## gas-phase ion-pair formation e⁻ + GeH3(iBu) → GeH2(iBu)⁺ + H⁻ + e⁻
r2SCAN-D4//ωB97X-D3(BJ) results
remark: not checked against measurements
thermochemical threshold E_th(0 K): 9.74 eV

## monoclinic HfZrO₄ in Pc, #7, F_O, polar orthorhombic phase, Hf and Zr in alternate (001) planes, charge 0, spin 1/2, on the O site with 1 Hf and 2 Zr at a mean 2.11 Å, about C1 symmetry, nucleus: O with 2 Zr at 2.01 to 2.21 Å and 1 Hf at 2.09 Å, 2.21 Å from the atom with the most spin
DD-PBE0 on HSE06 geometries results
Fermi contact hyperfine coupling a_iso of ¹⁷O: -3.81 MHz
anisotropic ¹⁷O hyperfine coupling constant b (A∥ = a + 2b): -3.69 MHz
e²qQ/h for ¹⁷O: 1.61 MHz
spin-up minus spin-down electron count in the atom's Voronoi cell: 0.055 electrons

## initially clean GaAs(110) after adsorption of 17.7 Cl atoms per nm², reaction HCl(g) → Cl(surface) + 1/2 H2(g), 1.35 nm² cell
HSE06//r2SCAN+rVV10 results
remark: r2SCAN+rVV10 missed its lab check on metals; a rebuilt layer, which a real surface needn't reach
average ΔE of reaction over the coverage range from zero to the present coverage: -0.29 eV

## Cu in Fm-3m, Ti-H pair (Ti on Cu's site and interstitial H), 108-site supercell, 1.96 Å apart, sharing 4 host neighbours, H beside 5 Cu
r²SCAN results
remark: not checked against measurements
binding energy E_b (positive values indicate an attractive interaction): 0.111 eV

## Mo-doped nonpolar orthorhombic ZrO₂ (Pbcn) with 12.5% Mo and 6.25% compensating vacancies, both as fractions of the cation sites, stress-free, one quasi-random Zr26Mo4O64 cell
GGA-PBEsol results
remark: not checked against measurements
total energy difference with respect to the polar Pca2_1 polymorph: 16.4 meV per formula unit

## an O vacancy in amorphous In-Zn oxide (In:Zn = 5:1), 174-atom sample no. 6, Fermi level at the conduction band minimum, against ½O2
HSE06 (relaxed in HSE06) results
remark: a learned potential made the glass; not checked against measurements
formation plus migration energy for long-range diffusion, from the lowest-energy site, charge state +2: 2.57 eV

## gaseous SiH(OMe)3, name: trimethoxysilane
ωB97X-D3(BJ) results
ZPE: 3.754 eV

## hydroxylated m-ZrO₂(1̄11) with 4.5 bridging OH/nm², reaction O-H* + Ru(EtCp)2 → O-Ru(EtCp)* + EtCpH (Ru(EtCp)2 = bis(ethylcyclopentadienyl)ruthenium) at a full inhibitor layer of butylphosphonic acid (bound by BuPO3H2 + OH* → PC4H10O3* + H2O; 4.5 per nm²), 1.33 nm² cell, gas at 10 Pa
transition-state theory on r2SCAN+rVV10 results
remark: not checked against measurements; from a constrained structure, not a true saddle; the reference layer relaxed to a lower form; with estimated vibrations
log10 of the frequency factor for reaction of the adsorbed molecule in s⁻¹ at 250 °C: 12.5
log10 of the rate constant from the adsorbed state in s⁻¹ at 250 °C: -82.9

## polar orthorhombic (Pca21) ZrO₂ with Ge on 6.25% of the cation sites, (001) film at -2% biaxial strain, one quasi-random Zr30Ge2O64 cell, uniform polarization reversal through the tetragonal structure
LDA results
remark: the same calculation in r2SCAN+rVV10 missed its lab check; real films switch at far lower fields
intrinsic coercive field from the maximum slope of the switching path, forward: 14.0 MV/cm
backward intrinsic coercive field (maximum-slope estimate from the switching path): 12.0 MV/cm

## F adatom on Cl-terminated Si(100)(2×1), both atoms of each dimer bearing one Cl, coverage 0.85 per nm²
HSE06-D3//r2SCAN+rVV10 results
remark: not checked against measurements; a bond of the surface opens
adsorption energy (negative if bound): -3.57 eV
adsorption energy relative to ½ F₂: -2.80 eV

## gas-phase abstraction Rh(Me-amd)(CO)2 + OH → Rh(CH3NC(CH3)NCH2)(CO)2 + H2O, Me-amd: N,N'-dimethylacetamidinate
ωB97M-V//ωB97X-D3(BJ) results
remark: this method missed its lab check on transition metals' reaction enthalpies
enthalpy change from reactants to products at 298 K: -132.7 kJ/mol
Gibbs free energy change for the reaction at 100 °C and 1 bar: -130.4 kJ/mol
Gibbs free energy change for the reaction at 200 °C and 1 bar: -130.1 kJ/mol
Gibbs free energy change for the reaction at 300 °C and 1 bar: -130.0 kJ/mol
Gibbs free energy change for the reaction at 400 °C and 1 bar: -129.9 kJ/mol

## am-HfO₂ with a surface OH concentration of 6.7 per nm², surface O atom (bonded to 2 H and Hf; donating an H bond to F, donating an H bond to O; 1.2 Å below the adsorbate-free surface's top heavy atom) beside intact adsorbed BF3, coverage 0.84 per nm²
r2SCAN on r2SCAN+rVV10 geometries results
remark: one small patch, and a learned potential made the glass; a bond of the surface opens
ground-state Bader charge of O: -1.38 e
Q_Bader of O (final state, incl. core-hole charge): -0.89 e

## aqueous species Co(C₄H₄NO₂)(H₂O)₅⁺, octahedral, quartet, ligand bound by 1 amide N; ligand, in any protonation state: succinimidate
ωB97M-V/SMD//B3LYP-D4 with no outer waters results
Wiberg bond order from Co to the ligand's amide N: 0.23
lowest Co–OH2 Wiberg bond index: 0.14
highest Wiberg bond index (WBI) between Co and a coordinated water molecule: 0.16

## Ti(OiPr)4 adsorbed on Ru(0001), with a full layer of H in fcc hollows, coverage 0.63 per nm², intact
r2SCAN+rVV10 results
smallest interatomic distance between non-bonded adsorbate H and surface Ru atoms: 2.83 Å
largest change in titanium-oxygen bond length on adsorption: -0.028 Å

## fluorinated α-Al2O3(0001), with 10.2 F per nm², ligand transfer F* + HCl → Cl* + HF, which hands Cl to a top Al atom (originally bonded to 2 O and 2 F), 1.37 nm² cell
HSE06-D3(BJ)//r2SCAN+rVV10 results
remark: not checked against measurements; the starting site has a lower form
reactant adsorption energy before reaction (negative means binding): -0.39 eV
reaction energy at infinite separation of both reactants and products: 0.08 eV
energy change from the separated reactants to the products as adsorbed, desorption not included: -0.05 eV
E_des of the gaseous product: 0.14 eV

## OH-covered a-SiO₂ with 4.1 OH nm⁻², reaction O-H* + Si2H6 → O-SiH3* + SiH4 (first ligand exchange), 1.45 nm² cell
RPBE//r2SCAN+rVV10 results
remark: r2SCAN+rVV10 missed its lab check on barriers; one patch of a glass that a learned potential made
barrier height referenced to the adsorbed state: 1.84 eV
relative energy of the transition state (zero = separated reactants): 2.05 eV
reverse activation energy from the adsorbed products: 2.61 eV
overall activation energy, largest rise from any state to a later one, with desorption included: 2.05 eV